Relaxed structures from a DFT study of In on Si's site next to Pt on Si's site in Si (Fd-3m)

They can include metastable forms, forms that only their symmetry keeps from distorting, and reference structures, such as a clean host or a free molecule. Many lattices were held, and may come from another functional. Learned potentials proposed many of the starting structures, and made any amorphous part.

A supercell with the defect (1 In, 1 Pt and 214 Si atoms, net moment 1 μB), relaxed in HSE06:
216
Lattice="16.3327 0 0 0 0 16.3327 0 -16.3327 0" pbc="T T T"
Si 0.768 -4.842 0.534
Pt 14.199 -1.845 0.477
Si 11.567 -15.665 0.67
Si 0.729 -15.617 0.684
Si 6.127 -15.649 0.679
Si 3.42 -12.911 0.68
Si 8.851 -12.936 0.678
Si 14.292 -12.931 0.678
Si 0.679 -10.207 0.679
Si 6.133 -10.212 0.681
Si 11.568 -10.212 0.68
Si 3.413 -7.498 0.678
Si 8.835 -7.498 0.687
Si 14.289 -7.486 0.685
Si 6.122 -4.767 0.68
Si 11.533 -4.795 0.712
Si 3.41 -2.041 0.68
Si 8.838 -2.044 0.682
Si 4.784 -14.269 2.039
Si 10.208 -14.296 2.044
Si 15.653 -14.297 2.032
Si 2.04 -11.568 2.039
Si 7.491 -11.575 2.04
Si 12.93 -11.572 2.04
Si 4.768 -8.858 2.039
Si 10.187 -8.872 2.042
Si 15.649 -8.849 2.041
Si 2.048 -6.131 2.024
Si 7.476 -6.132 2.043
Si 4.765 -3.403 2.041
In 15.63 -3.404 2.042
Si 7.482 -0.68 2.043
Si 12.877 -0.741 2.038
Si 2.093 -0.633 2.043
Si 12.879 -6.178 2.057
Si 10.179 -3.414 2.053
Si 8.844 -15.655 3.404
Si 14.3 -15.69 3.372
Si 3.437 -15.618 3.404
Si 0.678 -12.933 3.4
Si 6.133 -12.92 3.406
Si 11.569 -12.935 3.399
Si 3.397 -10.206 3.402
Si 8.836 -10.221 3.407
Si 14.288 -10.21 3.402
Si 0.667 -7.473 3.394
Si 6.115 -7.49 3.405
Si 11.531 -7.526 3.411
Si 3.391 -4.755 3.394
Si 8.827 -4.775 3.414
Si 11.537 -2.073 3.429
Si 6.123 -2.041 3.405
Si 14.141 -4.858 3.496
Si 0.768 -1.896 3.48
Si 12.929 -14.311 4.744
Si 2.042 -14.288 4.765
Si 7.486 -14.29 4.764
Si 4.761 -11.565 4.762
Si 10.207 -11.575 4.765
Si 15.651 -11.571 4.761
Si 12.925 -8.856 4.77
Si 2.032 -8.837 4.756
Si 7.48 -8.85 4.765
Si 4.751 -6.121 4.759
Si 10.199 -6.131 4.771
Si 15.628 -6.14 4.779
Si 2.047 -3.386 4.769
Si 7.475 -3.404 4.772
Si 12.88 -3.419 4.815
Si 4.766 -0.676 4.767
Si 10.193 -0.68 4.776
Si 15.655 -0.643 4.801
Si 6.128 -15.65 6.127
Si 11.571 -15.659 6.122
Si 3.403 -12.925 6.124
Si 8.848 -12.933 6.127
Si 14.291 -12.94 6.116
Si 0.678 -10.205 6.122
Si 6.121 -10.208 6.125
Si 11.565 -10.215 6.129
Si 3.395 -7.483 6.122
Si 8.839 -7.491 6.13
Si 14.286 -7.503 6.143
Si 0.667 -4.755 6.111
Si 6.115 -4.767 6.128
Si 3.412 -2.039 6.136
Si 8.838 -2.048 6.135
Si 14.289 -2.046 6.124
Si 0.678 -15.622 6.152
Si 11.532 -4.772 6.164
Si 4.763 -14.288 7.483
Si 10.211 -14.294 7.485
Si 15.65 -14.274 7.503
Si 2.042 -11.563 7.482
Si 7.484 -11.569 7.484
Si 12.926 -11.578 7.484
Si 15.649 -8.857 7.496
Si 4.76 -8.844 7.482
Si 10.205 -8.849 7.488
Si 2.032 -6.118 7.475
Si 7.48 -6.126 7.488
Si 12.924 -6.13 7.494
Si 4.768 -3.401 7.498
Si 10.187 -3.404 7.51
Si 15.649 -3.402 7.487
Si 2.04 -0.677 7.487
Si 7.487 -0.677 7.49
Si 12.932 -0.685 7.486
Si 8.852 -15.653 8.849
Si 14.29 -15.652 8.848
Si 3.404 -15.649 8.843
Si 6.125 -12.93 8.846
Si 3.403 -10.206 8.844
Si 8.845 -10.21 8.848
Si 0.677 -7.483 8.844
Si 6.121 -7.487 8.846
Si 3.395 -4.763 8.845
Si 14.288 -4.764 8.848
Si 0.679 -2.04 8.846
Si 0.683 -12.917 8.85
Si 11.569 -12.935 8.85
Si 14.288 -10.212 8.851
Si 11.565 -7.49 8.854
Si 8.836 -4.769 8.86
Si 6.133 -2.041 8.851
Si 11.568 -2.042 8.851
Si 2.045 -14.285 10.202
Si 7.489 -14.29 10.206
Si 12.931 -14.293 10.212
Si 4.764 -11.567 10.205
Si 10.209 -11.569 10.208
Si 15.653 -11.566 10.205
Si 2.041 -8.844 10.202
Si 7.485 -8.846 10.207
Si 12.927 -8.845 10.215
Si 4.762 -6.123 10.204
Si 10.207 -6.127 10.213
Si 15.65 -6.123 10.21
Si 2.039 -3.4 10.208
Si 7.49 -3.402 10.213
Si 12.93 -3.402 10.21
Si 4.771 -0.674 10.198
Si 10.213 -0.68 10.214
Si 15.653 -0.679 10.208
Si 6.128 -15.651 11.565
Si 11.575 -15.656 11.578
Si 0.686 -15.647 11.561
Si 3.405 -12.928 11.567
Si 8.851 -12.931 11.569
Si 14.292 -12.922 11.561
Si 0.682 -10.211 11.556
Si 6.125 -10.207 11.568
Si 11.57 -10.211 11.573
Si 3.402 -7.484 11.564
Si 8.848 -7.489 11.572
Si 14.291 -7.477 11.578
Si 0.677 -4.761 11.573
Si 6.133 -4.766 11.559
Si 11.57 -4.761 11.573
Si 3.418 -2.041 11.551
Si 8.85 -2.039 11.574
Si 14.292 -2.04 11.57
Si 4.771 -14.287 12.925
Si 10.21 -14.293 12.932
Si 15.662 -14.273 12.912
Si 2.045 -11.563 12.924
Si 7.49 -11.567 12.928
Si 12.93 -11.574 12.932
Si 15.649 -8.864 12.912
Si 4.763 -8.844 12.927
Si 10.211 -8.847 12.932
Si 2.042 -6.125 12.927
Si 7.486 -6.126 12.928
Si 12.928 -6.106 12.949
Si 4.784 -3.4 12.907
Si 10.208 -3.406 12.934
Si 15.652 -3.393 12.938
Si 2.068 -0.67 12.905
Si 7.486 -0.678 12.928
Si 12.94 -0.682 12.94
Si 3.413 -15.648 14.286
Si 8.842 -15.649 14.288
Si 14.309 -15.636 14.276
Si 0.686 -12.922 14.286
Si 6.128 -12.927 14.289
Si 11.574 -12.938 14.293
Si 3.403 -10.204 14.288
Si 8.852 -10.21 14.292
Si 14.29 -10.21 14.29
Si 0.678 -7.513 14.261
Si 6.127 -7.487 14.29
Si 11.571 -7.484 14.297
Si 3.437 -4.765 14.257
Si 8.844 -4.765 14.293
Si 14.299 -4.735 14.329
Si 0.726 -2.044 14.26
Si 6.127 -2.041 14.287
Si 11.566 -2.033 14.303
Si 2.069 -14.264 15.641
Si 4.773 -11.559 15.645
Si 15.653 -11.569 15.65
Si 7.485 -8.852 15.648
Si 2.04 -8.847 15.649
Si 15.655 -6.163 15.615
Si 4.765 -6.127 15.648
Si 2.092 -3.404 15.605
Si 15.761 -0.609 15.587
Si 7.486 -14.29 15.65
Si 12.939 -14.3 15.652
Si 10.212 -11.575 15.651
Si 12.931 -8.848 15.655
Si 10.19 -6.14 15.651
Si 7.481 -3.404 15.651
Si 12.872 -3.404 15.713
Si 4.768 -0.68 15.65
Si 10.192 -0.68 15.651
